Simulation summary

monoclinic CaSc2Zn9 (C2/m), neutral Zn vacancy defect (Vac_{Zn}) (site 1 of 4), 36-atom supercell, referenced to the pure elements by vdW-DF2 (remark: doubtful: it includes the strain energy of another functional's geometry) -> defect formation enthalpy ΔH_f 0.54 eV
trigonal SrBi2O6 (P-31m), neutral Sr on the Bi site (Sr_{Bi}), 27-atom supercell, referenced to the pure elements by WC (remark: doubtful: it includes the strain energy of another functional's geometry) -> defect formation enthalpy ΔH_f 1.40 eV
cubic V15Ru (Pm-3m), neutral vanadium vacancy defect (Va_{V}) (site 2 of 4), 32-atom host supercell, Ru-rich regime by DFT-PBEsol -> defect formation enthalpy ΔH_f 2.27 eV
tetragonal In4As3Sb (I-42m), neutral As on the Sb site (As_{Sb}), 32-atom supercell, referenced to the pure elements by DFT-PBEsol -> defect formation enthalpy ΔH_f -0.26 eV